Calculated properties

## H/Si0.5Ge0.5(100)-(2×1) at a coverage of one H on each dimer atom, etch step (*Ge)(*Si)(*SiH)GeH + HCl(g) → (*Si)(*SiH)GeHCl + *GeH (HCl breaking the Ge-Ge back bond), at the Ge that starts bonded to H at 1.54, Si at 2.40, Si at 2.46 and Ge at 2.44 Å, whose 2.44 Å bond breaks, 1.22 nm² cell
r²SCAN+rVV10 results
remark: one random arrangement of the alloy
r(Ge–Cl) (newly formed bond, product): 2.19 Å
r(Ge–H) (newly formed bond, product): 1.53 Å